Q: What does DFT-r2SCAN give for CeGaSe₂ [P2₁/m, monoclinic]?
A: The electron mass parallel to the b-axis is 5.7 m0, the electron m* at 6° relative to the c axis is 7.8 m0 and the CB effective mass m_e* at 6° from the a* direction is 23 m0.

Q: What does r2SCAN+rVV10 give for CsSrNbSe₄ [P2₁/m, monoclinic]?
A: The electron mass parallel to the b-axis is 0.69 m0, the m_e* (19° from [101̄]) is 2.2 m0 and the electron effective mass along [101] is 4.1 m0.

Q: What does r2SCAN+U give for LiGd2FeO6 [R-3]?
A: The effective mass of electrons in the (001) plane is 5.1 m0 and the m_e* along c is 3.3 m0.

Task: estimate the r2SCAN+rVV10 result for (O₂)SnF₅ [C2, monoclinic].
Answer: effective electron mass at 5° to the ab-plane normal 25 m0

Q: What does DFT-r2SCAN give for RbNaSnF6 [Pbcn]?
A: The electron mass parallel to the b-axis is 0.68 m0, the m_e*[100] is 0.70 m0 and the m_e* along c is 0.70 m0.

Task: estimate the DFT-r2SCAN result for InZrF₅ [C2/c, monoclinic].
Answer: m_e* along c 1.4 m0

Q: What does r2SCAN+U+rVV10 give for TiNbI₆ [C2/m, monoclinic]?
A: The electron mass parallel to the b-axis is 1.1 m0, the m_e*[100] is 2.4 m0 and the m_e* along c is 48 m0.

Task: estimate the r2SCAN+rVV10 result for CsSrYBr₆ [P3̄1c, trigonal].
Answer: effective mass of electrons in the (001) plane 8.2 m0 and m_e* along c 15 m0

Task: estimate the r2SCAN+rVV10 result for Ra₂HfSe₂S₂ [I4/mmm, tetragonal].
Answer: effective mass of electrons in the (001) plane 0.20 m0

Q: What does DFT-r2SCAN give for Cs(NH₃)NH₂ [Pnma, orthorhombic]?
A: The electron mass parallel to the b-axis is 0.39 m0, the m_e*[100] is 0.42 m0 and the m_e* along c is 0.47 m0.

Task: estimate the r2SCAN+U+rVV10 result for Na₂Mn₃Br₈ [R3̄m, rhombohedral].
Answer: effective mass of electrons in the (001) plane 1.4 m0

Q: What does r2SCAN+rVV10 give for Cs3Sc2PuS6 [C2/m]?
A: The electron effective mass at 7° from the a axis is 2.2 m0, the electron mass parallel to the b-axis is 2.5 m0 and the effective electron mass at 7° to the ab-plane normal is 3.6 m0.

Q: What does r2SCAN+rVV10 give for TlPb₂YCl₈ [P2/m, monoclinic]?
A: The electron mass parallel to the b-axis is 0.41 m0, the effective electron mass at 3° to the ab-plane normal is 1.4 m0 and the electron effective mass at 3° from the a axis is 4.4 m0.

Q: What does r2SCAN+U+rVV10 give for CsLiFe₂Br₈ [C2/m, monoclinic]?
A: The CB effective mass m_e* at 14° from the a* direction is 29 m0, the electron mass parallel to the b-axis is 38 m0 and the electron m* at 14° relative to the c axis is 48 m0.

Task: estimate the DFT-r2SCAN result for ZnSnP₂ [P4̄m2, tetragonal].
Answer: effective mass of electrons in the (001) plane 0.18 m0 and m_e* along c 0.21 m0

Q: What does r2SCAN+U give for BiMg₃₀CoO₃₂ [P4/mmm, tetragonal]?
A: The effective mass of electrons in the (001) plane is 0.58 m0 and the m_e* along c is 0.61 m0.

Task: estimate the r2SCAN+rVV10 result for C₁₁H₁₄Cl₂O [P2₁, monoclinic].
Answer: electron mass parallel to the b-axis 3.7 m0 and CB effective mass m_e* at 4° from the a* direction 49 m0

Q: What does DFT-r2SCAN give for Na₄Ce₃PmS₈ [R3̄m, rhombohedral]?
A: The effective mass of electrons in the (001) plane is 2.3 m0 and the m_e* along c is 1.5 m0.

Q: What does r2SCAN+rVV10 give for Hg(IO3)2 [P21]?
A: The electron mass parallel to the b-axis is 1.2 m0, the effective electron mass at 3° to the ab-plane normal is 2.0 m0 and the electron effective mass at 3° from the a axis is 6.1 m0.

Task: estimate the r2SCAN+U+rVV10 result for Ag₂MnSnBr₆ [R3̄, rhombohedral].
Answer: effective mass of electrons in the (001) plane 1.1 m0 and m_e* along c 1.9 m0

Task: estimate the DFT-r2SCAN result for La2Mg3SiP6 [Pnma].
Answer: electron mass parallel to the b-axis 0.27 m0, m_e* along c 1.0 m0 and m_e*[100] 2.8 m0

Task: estimate the r2SCAN+rVV10 result for KNaTl2Br8 [I-4].
Answer: effective mass of electrons in the (001) plane 0.41 m0 and m_e* along c 0.63 m0

Task: estimate the DFT-r2SCAN result for NaAlCr2O8 [C2/m].
Answer: m_e* (24° from [101̄]) 2.0 m0, m_e* (11° from [101]) 3.3 m0 and electron mass parallel to the b-axis 8.2 m0

Task: estimate the DFT-r2SCAN result for NaSr₂GaP₃ [C2/m, monoclinic].
Answer: m_e*[100] 0.25 m0, electron mass parallel to the b-axis 0.73 m0 and out-of-plane (⊥ ab) electron effective mass m* 36 m0

Task: estimate the DFT-r2SCAN result for Cs₂RaP₂O₆ [R3̄m, rhombohedral].
Answer: effective mass of electrons in the (001) plane 0.60 m0 and m_e* along c 0.61 m0

Task: estimate the r2SCAN+U+rVV10 result for Rb₄Mn₃Cl₁₀ [I4/mmm, tetragonal].
Answer: effective mass of electrons in the (001) plane 0.99 m0 and m_e* along c 43 m0

Q: What does r2SCAN+rVV10 give for C₁₄H₁₈Br₂HgN₂ [P1̄, triclinic]?
A: The electron effective mass at 4° from the a axis is 1.3 m0, the effective mass of electrons at an angle of 19° to the crystallographic b axis is 2.5 m0 and the effective electron mass at 9° to the ab-plane normal is 11 m0.

Q: What does DFT-r2SCAN give for BiInO₃ [Pcca, orthorhombic]?
A: The m_e*[100] is 0.31 m0, the m_e* along c is 0.36 m0 and the electron mass parallel to the b-axis is 0.38 m0.

Q: What does r2SCAN+rVV10 give for Ba4PbBr10 [Immm]?
A: The m_e*[100] is 0.70 m0 and the electron mass parallel to the b-axis is 1.2 m0.

Q: What does DFT-r2SCAN give for NaAm₃Ti₂Sb₂O₁₄ [C2/m, monoclinic]?
A: The m_e* (21° from [101]) is 6.0 m0, the electron mass parallel to the b-axis is 7.7 m0 and the m_e* (14° from [101̄]) is 8.7 m0.

Q: What does DFT-r2SCAN give for Sr2BiIrO6 [R-3]?
A: The effective mass of electrons in the (001) plane is 5.4 m0 and the m_e* along c is 12 m0.

Q: What does DFT-r2SCAN give for Ba₂SrIn₂O₆ [I4/mmm, tetragonal]?
A: The effective mass of electrons in the (001) plane is 0.29 m0 and the m_e* along c is 0.73 m0.